Simulation summary

compound  case  functional  remark  energy of the parent bulk crystal relative to the bulk monoclinic (P21/c) phase [meV per cation]
a free-standing (011) film of 3 cation layers cut from antipolar orthorhombic (Pbca) ZrO2  indexed on a 10.1 × 5.3 × 5.1 Å cell, bare  HSE06 on r2SCAN+rVV10 geometries  not checked against measurements  55.1
slab model of the orthorhombic Pca21 HfO2 (001) surface (free-standing, 6 cation layers)  [001] polar axis, two-sided H2O adsorption, 1 per side per 26 Å² cell, sides defined by the as-cut polarization  HSE06 on r2SCAN+rVV10 geometries  not checked against measurements  72.4
isolated slab with 2 metal-atom layers built from bulk antipolar Pbca Hf0.5Zr0.5O2 in the (010) orientation  orientation given in the axes of a 10.0 × 5.2 × 5.1 Å cell, Hf planes alternating with Zr planes, both faces clean  LDA on r2SCAN+rVV10 geometries  not checked against measurements  26.8